Simulation summary

compound; system; functional; remark; energy of the transition state relative to the neutral dangling bond alone and H2S in the gas [eV]
near-interface Ge dangling-bond defect backed by one Ge and two Si at SiO2 on relaxed Si0.5Ge0.5(001); 0.9 Å into the Si0.5Ge0.5 from interface 1, total charge 0, reaction: Ge• + H2S → Ge-SH + H; r²SCAN+rVV10; "one path at one site in one model; the released atom ends up bonded, not free; the top is that of the reactants' approach, before the bond breaks; r2SCAN's zero-point terms may not suit the hybrids; not checked against measurements"; 0.60